compound	symmetry	case	theory	result
InGa₄AlN₆	P3, No. 143	under uniaxial strain of -1.5% in the [0001] direction, other dimensions fixed	LDA	strain energy per atom 3.154 meV atom⁻¹; longitudinal stress in uniaxial tension (+) or compression (−) -5.615 GPa
LiLuS₂	R-3m, No. 166	-4.5% (0001) biaxial strain, out-of-plane dimension fixed	GGA-PBEsol	reciprocal of the direction-averaged inverse hole effective mass 0.487 m₀; strain energy per atom 41.80 meV atom⁻¹; mean in-plane normal stress in the tension-positive convention -8.741 GPa
Ta₅Fe	Cmmm, No. 65	AFM stacking of FM (010) layers	GGA-PBEsol	cell volume per atom 16.4 Å3/atom
cubic perovskite CaRuO₃	-	-	HSE12s	net magnetic moment μ 0.40 μ_B/atom